{"formula": "β-silicon nitride", "case": "boron–magnesium complex (BSi–MgSi), lowest-energy configuration for each charge state", "xc": "DFT-HSE06", "remark": "its two charges lie on unlike sites or axes; not checked against measurements", "charge-state transition level (0/−2) referenced to the VBM [eV]": 1.07, "pressure coefficient of the (0/-2) transition level relative to the valence band maximum [meV/GPa]": -5, "d[EC − ε(0/-2)]/dP [meV/GPa]": 19}
{"formula": "Si2N2O", "sg": "Cmc21", "case": "Bi on Si's site, net spin 1 μB at charge -2 and 0 μB at charge -3, in a metastable form at charge -2", "xc": "DD-r2SCAN", "remark": "it has rearranged away from the named sites; one charge is never the lowest (negative U); the same atoms are lower as another defect", "charge-state transition level (−2/−3) referenced to the VBM [eV]": 6.39, "charge-state transition level (−2/−3) under the CBM [eV]": 1.66}
{"formula": "monoclinic hafnium oxide", "case": "oxygen divacancy (VO–VO), O sites: CN = 4 to Hf, d_avg = 2.20 Å, and CN = 4 to Hf, d_avg = 2.20 Å, M = 1 μB (q = -1), 0 μB (q = -2)", "xc": "DFT-HSE06", "remark": "the spin is unsure", "charge-state transition level (−1/−2) referenced to the VBM [eV]": 5.31, "charge-state transition level (−1/−2) under the CBM [eV]": 0.40}
{"formula": "cubic scandium oxide", "case": "silver interstitial (Ag(i))", "xc": "G₀W₀@r2SCAN + r2SCAN relaxation energies", "remark": "a lower state may be missing; less sure for a partly filled d or f shell; the host's gap may be too narrow; not converged with the cell's size; not checked against measurements", "charge-state transition level (+2/+1) referenced to the VBM [eV]": 1.06}